Simulation summary

Compound & Symmetry & Case & Method & Remark & Result \\
\hline
CoSi & P213 & fluorine diffusing interstitially & PBEsol on rescaled r²SCAN geometries & not checked against measurements & 3D migration energy barrier Em without zero-point correction 0.52 eV; 3D diffusion barrier with r2SCAN zero-point correction 0.49 eV \\
the gas-phase dissociation TiCl2I → TiCl2 + I & - & - & ωB97M-V//ωB97X-D3(BJ) & not checked against measurements & bond dissociation energy at 0 K 2.80 eV \\
Mo & Im-3m & suspended (100)-oriented film, 0.63 nm in thickness,, 4 layers of atoms, upper face decorated with ordered nitrogen adatoms at an areal density of 10.1 nm⁻² & r2SCAN & magnetic here, unlike the bulk, perhaps spuriously; functionals differ widely on its moments & N(EF) per atom of the conductor 0.922 states/(eV atom) \\
monoclinic HfO2 & P21/c & Ta_Hf defect, charge -1, spin 1, about C1 symmetry, nucleus: Hf with 7 O at 2.06 to 2.24 Å, 4.04 Å from the atom with the most spin & HSE06 & hardly checked against measurements for such a metal; the isotropic part lacks core polarization & isotropic component of the ¹⁷⁷Hf hyperfine tensor 3.74 MHz; b(¹⁷⁷Hf) in A∥ = a + 2b 0.32 MHz \\
perovskite SrTiO3 with 1 Zr for Ti in 4 formula units & - & stress-free, space group P1 & PBEsol & not checked against measurements & calculated energy gap 2.3 eV \\
amorphous InGaZnO4 (cooled at 3 K/ps) & - & O atom (bonded to 3 Ga; 3.05 Å from the defect) at an O vacancy (charge 0; the missing O was bonded to 2 In, 1 Ga and 1 Zn; nearest metals Zn at 1.5 Å, In at 1.9 Å, Ga at 2.1 Å, In at 3.0 Å and Ga at 3.6 Å) & LAK on r²SCAN geometries & such values missed their lab check; a learned potential made the glass; includes a lasting rearrangement of the glass & ¹⁷O quadrupole coupling C_Q (eQV_zz/h) 4.50 MHz \\
non-crystalline In-Zn oxide of metal composition In:Zn = 2:1 & - & O atom (bonded to 3 In and 1 Zn; 2.80 Å from the defect) at interstitial H (charge -1; as H on metal; nearest metals Zn at 1.7 Å, In at 2.0 Å, Zn at 2.7 Å, In at 2.8 Å and In at 3.2 Å) & LAK on r²SCAN geometries & such values missed their lab check; a learned potential made the glass; usually not the lowest form at this charge & ¹⁷O quadrupole coupling C_Q (eQV_zz/h) -1.89 MHz \\
monoclinic ZrO2 & P21/c & vacancy of O next to a vacancy of O, charge -1, spin 1/2, on the O site with 4 Zr at a mean 2.21 Å and the O site with 4 Zr at a mean 2.21 Å, about Ci symmetry, nucleus: O with 3 Zr at 2.05 to 2.13 Å, 3.66 Å from the atom with the most spin, mean of 2 alike & PBEsol on HSE06 geometries & - & ¹⁷O hyperfine coupling (Axx + Ayy + Azz)/3 -1.77 MHz; anisotropic part b of the ¹⁷O hyperfine interaction (A∥ = a_iso + 2b) -1.35 MHz; ¹⁷O nuclear quadrupole coupling e²Qq/h 0.31 MHz; Voronoi atomic spin population ρ 0.026 electrons \\
an isolated pair of neutral Li and V atoms & - & lowest electronic state found, head-on collision, by centre-of-mass energy & scalar-relativistic Hartree-Fock & not checked against measurements & apsis of the collision at 1000 eV 0.2561 Å; apsis of the collision at 3000 eV 0.1417 Å \\
ligand-exchange pathway from NbCl5 + Si2H6 to NbHCl4 + SiH3SiH2Cl in the gas phase & - & - & transition-state theory with Eckart tunneling on ωB97M-V//ωB97X-D3(BJ) & not checked against measurements & log₁₀[k∞(100 °C)/(cm³ molec⁻¹ s⁻¹)] -23.9; log₁₀[k∞(200 °C)/(cm³ molec⁻¹ s⁻¹)] -21.9; log₁₀[k∞(300 °C)/(cm³ molec⁻¹ s⁻¹)] -20.5; log₁₀[k∞(400 °C)/(cm³ molec⁻¹ s⁻¹)] -19.6 \\
4H-SiC & - & O_i–P_C complex, 4H polytype, charge -1, on the C site with 4 Si at 1.89 Å, atom: O with 3 Si at 1.65 to 1.73 Å, part of the defect & PBEsol ΔSCF on r²SCAN geometries & such values missed their lab check & O 1s XPS chemical shift vs. O on the C site (q = +2) -4.41 eV \\
gas-phase reaction Te(OtBu)2 → Te(OH)(OtBu) + Me2C=CH2 & - & - & r²SCAN-D4//PBE0-D3(BJ) & not checked against measurements & heat of reaction at 298 K (ΔH, negative if exothermic) 71.2 kJ mol⁻¹ \\
Ga in place of one Ir atom in the top plane of the Ir(100) surface & - & - & rev-vdW-DF2 & this method missed its lab check on pure metals; the real surface reconstructs, unlike this one & energy change on replacing one iridium atom with gallium drawn from gaseous GaH3 less 3/2 H2, the removed atom going to solid iridium -2.90 eV; segregation energy E_seg with respect to the same type of site at a depth of 3.8 Å (negative if this site is favoured) -1.22 eV \\
thermal ALD of NiAl on Al/Ni-terminated NiAl(110) from Ni(tmeda)Cl2, then AlI3, then H2 & - & doses: 10 Pa for 2 s then 100 Pa for 10 s then 100 Pa for 10 s, with 5 s purges, tmeda: tetramethylethylenediamine & a mean-field microkinetic model on optB88-vdW//rev-vdW-DF2 (worse than guessing on published processes) & this model missed its lab check; the model has no sink for the precursor's carbon, so any that stays limits growth; self-limited growth, off the film's composition; the amount may depend on the film's assumed reach & net per-cycle Al growth at 400 °C 4.3 atoms/nm²; net per-cycle Ni growth at 400 °C 7.5 atoms/nm² \\
SnSe2/Ga2Se3 heterobilayer with polar α-In2Se3-type Ga2Se3 & - & (1×1)/(1×1) cell, lattice mismatch taken up by the polar layer, its dipole and fourfold-coordinated side facing SnSe2 & r²SCAN+rVV10 & not checked against measurements; rough, as the gap is nearly or fully closed & interlayer E_bind 15.81 meV/Å^2; vertical distance between the nearest atomic planes of adjacent layers 3.190 Å; 2D electron density gained by SnSe2 from the polar layer 2.84 ×10¹² cm⁻² \\
gas-phase dissociation Ta(NtBu)(NMe2)2⁻ → Ta(NMe2)2 + NtBu⁻ & - & - & ωB97M-V//ωB97X-D3(BJ) & not checked against measurements & 0 K dissociation energy 6.06 eV \\
gaseous bis(tert-butylimido)bis(dimethylamido)tungsten (W(NtBu)2(NMe2)2) & - & N atom (bonded to 2 C and W; one of 2 alike), isolated molecule & HSE06 ΔSCF on r²SCAN+rVV10 geometries & its lab check passed, but lacked some of these elements & N 1s binding energy (referenced to the vacuum level, calibrated to one measured line) 403.38 eV; N 1s BE shift from N with 3 bonded H neighbors in NH3 vapor -2.14 eV \\
clean Si-Co-Si trilayer-terminated CoSi2(111) & - & N atom (in C6H18N3Si; bonded to 2 C and Si) of reacted SiH(NMe2)3 (split into C6H18N3Si (on Co and Si) and H (on Co)), areal coverage of 0.91 per square nanometer & RPBE ΔSCF on r²SCAN+rVV10 geometries & its lab check passed, but had no case like this; other products may be lower; the hole is probably overscreened in this small cell & N 1s BE (vs. EF, one-point calibration to experiment) 398.98 eV \\
MgF2(110) & - & reaction Mg(NMe2)* + F* + Ga(NMe2)3(g) → Mg(NMe2)2* + GaF(NMe2)2(g) at a top Mg atom (originally bonded to 5 F), 1.58 nm² cell & RPBE//r²SCAN+rVV10 & not checked against measurements; a state may be metastable & ligand uptake energy (negative = exothermic) 2.07 eV \\
polar orthorhombic (Pca21) HfO2 with Si on 12.5% of the cation sites, with the dopants filling adjacent cation planes in turn, normal to the polar phase's a axis & - & stress-free, Hf28Si4O64 cell & r²SCAN+rVV10 & not checked against measurements & unit-cell edge length a 5.177 Å; unit-cell edge b 4.972 Å; c-axis lattice constant 5.021 Å \\
single gas-phase pair of neutral Cl and Ta atoms & - & spin treatment: unrestricted, state: lowest found & scalar-relativistic r²SCAN & - & number of spin-up minus spin-down electrons with the atoms 0.7 Å apart 2; number of spin-up minus spin-down electrons with the atoms 0.8 Å apart 0.00; number of spin-up minus spin-down electrons with the atoms 0.9 Å apart 0.00; number of spin-up minus spin-down electrons with the atoms 1 Å apart 0.00; number of spin-up minus spin-down electrons with the atoms 1.1 Å apart 2; number of spin-up minus spin-down electrons with the atoms 2 Å apart 4 \\
Ru(0001) clean surface & - & reaction N2H4 → NHNH2* + H* (dissociative adsorption), 1.01 nm² simulation cell & rev-vdW-DF2//r²SCAN+rVV10 & r2SCAN+rVV10 missed its lab check on barriers & ΔE‡ (from the adsorbed state) 0.87 eV; ETS relative to separated reactants -0.85 eV; Ea,rev 1.60 eV \\
Ta in place of one Rh atom 2.2 Å below the stepped Rh(211) surface & - & - & BEEF-vdW on rescaled rev-vdW-DF2 geometries & the same calculation in rev-vdW-DF2 missed its lab check on pure metals & E_f(Ta_Rh) with respect to solid Ta and Rh -2.35 eV; segregation energy E_seg with respect to the same type of site at a depth of 4.5 Å (negative if this site is favoured) -0.47 eV \\
fluorine-passivated α-Al2O3(0001) with 15.3 fluorine atoms per nm² & - & reaction AlI2* + F* → Al vacancy + AlFI2(g) at a top Al atom (originally bonded to 3 O and 3 F), in-plane supercell area: 1.37 nm2 & rev-vdW-DF2//r²SCAN+rVV10 & not checked against measurements & ΔE_des of the etch product 1.24 eV \\
wurtzite AlN & P63mc & diffusion of nitrogen-site phosphorus via nitrogen vacancies, path: the lowest for long-range travel within one plane, charge +1 & DD-r²SCAN & a rival form or path lies close; not checked against measurements & activation volume for migration (positive when the barrier increases with pressure) 4.8 Å³; slope of migration energy vs. tensile biaxial strain in the (001) plane -24 meV/%; lower limit over orientations of the slope of hopping barrier versus tensile strain, uniaxial loading along [100] -51 meV/%; maximum strain derivative of the migration barrier over orientations, uniaxial stress along [100] (tensile strain positive) 55 meV/% \\
third transition state in the aqueous cleavage of the Si-O bond of SiF3-OB(OH)2 (a cluster model of borosilicate glass) by OH⁻ & - & 3 further explicit waters, etchant at 1 mol/L, associative path; at this point: Si-O breaks and 3 H transfers & ωB97M-V/SMD//B3LYP-D4 & - & Si-O Wiberg bond order (bond to the leaving group) 0.45; partial charge on the central Si from IAO population analysis 1.93 e; IAO atomic charge on the departing O atom -0.83 e \\
wurtzite BeO & P63mc & H on O's site, charge +1, no free-carrier scattering, 1e20 defects/cm³ & r²SCAN + T-matrix and Boltzmann transport & this method missed its lab check on dopants that give free carriers; the defect's scattering is probably a little low & average rate of phonon scattering by defects at 3 THz 0.73 ns⁻¹; average rate of phonon scattering by defects at 4 THz 2.8 ns⁻¹; average rate of phonon scattering by defects at 6 THz 87 ns⁻¹; average rate of phonon scattering by defects at 8 THz 87 ns⁻¹; average rate of phonon scattering by defects at 12 THz 91 ns⁻¹; average rate of phonon scattering by defects at 16 THz 110 ns⁻¹ \\
non-crystalline Ga-Zn oxide of metal composition Ga:Zn = 1:5 & - & O atom (bonded to 4 Zn; 2.99 Å from the defect) at an O vacancy (charge 0; the missing O was bonded to 4 Zn; nearest metals Zn at 1.6 Å, Zn at 1.7 Å, Zn at 1.7 Å, Zn at 1.9 Å and Zn at 3.7 Å) & r2SCAN & not checked against measurements; a learned potential made the glass; with the core hole its sign may differ & O 1s BE shift (initial state only) vs. mean O BE of the defect-free film 0.21 eV; O 1s BE shift (initial state only, same atom, defective minus pristine) 0.04 eV \\
the aqueous equilibrium [Zn(H2O)6]²⁺ + Cl⁻ ⇌ [ZnCl(H2O)5]⁺ + H2O & - & - & ωB97M-V/SMD//B3LYP-D4 with no outer waters & this method missed its lab check; the method's mean absolute error on like measurements is 8.1 log units & binding constant expressed as log10 K at 25 °C 8.2; ΔrG⦵(25 °C) -46.8 kJ mol⁻¹ \\
aqueous etch step in which H3PO4 breaks the Si-N bond of Si(OH)2-NH in silicon nitride modeled as the ring cluster Si(OH)2NH(SiH2NH)2 & - & extra explicit waters: 3, etchant: 1 M, mechanism: associative & LC-ωPBE-D3(BJ)/SMD//B3LYP-D4 & this method missed its lab check; the change with temperature is unreliable; ωB97M-V's Si-N barriers are far below those from measured etch rates & common logarithm of the transition-state theory (TST) rate per bond per second in 1 molar etchant at 80 °C 6.9; common logarithm of the transition-state theory (TST) rate per bond per second in 1 molar etchant at 160 °C 5.9 \\
Si & Fd-3m & Ti_Si at the (111) intrinsic stacking fault, q = 0 & r²SCAN (VASP) & - & defect relaxation volume away from the fault, in the bulk-like region 9.3 Å³ \\
amorphous SiO2 film surface with an areal OH density of 4.1/nm² & - & reaction O-H* + Ru(cymene)(chd) → O-Ru(chd)(cymene·H)* (Ru(cymene)(chd) = (1,3-cyclohexadiene)(p-cymene)ruthenium) at a full inhibitor layer of (dimethylamino)trimethylsilane (bound by SiMe3(NMe2) + H* → SiC3H9* + C2H7N; 2.8 per nm²), 1.45 nm² supercell, gas pressure 10 Pa & transition-state theory on optB88-vdW//r²SCAN+rVV10 & not checked against measurements; from a constrained structure, not a true saddle; includes a rearrangement of the surface; one patch of a glass that a learned potential made; the slab has a lower form; with estimated vibrations & base-10 logarithm of the unimolecular rate constant from the adsorbed state in s⁻¹ at 250 °C -29.1 \\